Calculations on the initially clean (1-102) facet of α-phase Al2O3 with HF adsorbed to a surface density of 12.3 × 10¹⁴ molecules/cm² (surface area of 1.22 nm² per cell) with r²SCAN+rVV10 (remark: a rebuilt layer, which a real surface needn't reach; from a provisional projection) yield a mean H-O ICOHP (added H bonded to 1 O) of -8.99 eV and a mean H-O bond order ICOBI (added H bonded to 1 O) of 0.72. Calculations on (111)-oriented bixbyite Y2O3 hydroxylated to 3.1 bridging OH per nm² and then covered with 1.0 adsorbed HCl per nm² (surface area of 1.94 nm² per cell) with r²SCAN+rVV10 (remark: a rebuilt layer, which a real surface needn't reach; from a provisional projection) yield a mean H-O ICOHP (added H bonded to 1 O) of -9.35 eV and a mean H-O bond order ICOBI (added H bonded to 1 O) of 0.82. With r²SCAN+rVV10, we obtain for rearranged fluorinated hex-La2O3(0001) carrying F and 3.3 adsorbed HF per nm² (surface area of 1.20 nm² per cell) (remark: a rebuilt layer, which a real surface needn't reach; from a provisional projection) a mean H-O ICOHP (added H bonded to 1 O) of -9.39 eV and a mean H-O bond order ICOBI (added H bonded to 1 O) of 0.81.